Calculated properties

Q: What does HISS give for oxygen vacancy (V_O) in a-In2O3 (Fermi level at the conduction band minimum, against ½O2) (remark: a learned potential made the glass; not checked against measurements)?
A: The standard deviation over samples of the formation energy at the most stable site (charge +2) is 0.30 eV and the standard deviation over samples of the formation energy at the most stable site (charge 0) is 0.20 eV.

Q: What does vdW-DF2 give for SiMeCl3 adsorbed on bare CoSi2(111), ending in a Si-Co-Si trilayer (coverage 0.91 per nm², intact) (remark: not checked against measurements; at best metastable, as a reacted form is lower in r2SCAN+rVV10)?
A: The adsorption energy (negative if bound) is -0.39 eV.

Task: estimate the LAK on r2SCAN geometries result for a Zn atom (bonded to 4 O at 1.88 to 2.12 Å) in amorphous In-Zn-O with In:Zn = 1:3 (defect-free, quenched sample 3) (remark: such values missed their lab check; a learned potential made the glass).
Answer: quadrupole coupling C_Q of ⁶⁷Zn 35.8 MHz

Q: What does HSE06 on r2SCAN geometries give for an In atom (bonded to 5 O; to 6 O without the defect; 2.06 Å from the defect) at an O vacancy holding one H (charge -1; as H on metal; the missing O was bonded to 2 In and 2 Zn; nearest metals In at 1.7 Å, Zn at 1.8 Å, In at 2.1 Å, Zn at 2.3 Å and Ga at 3.4 Å) in a-InGaZnO4 at a low density of 5.24 g/cm³ (remark: such values missed their lab check, which had only other elements; a learned potential made the glass; it may ionize in a larger cell; metals trap two of the electrons, and in HSE06 such forms are almost never as stable as charge +1)?
A: The quadrupole coupling C_Q of ¹¹⁵In is -233 MHz.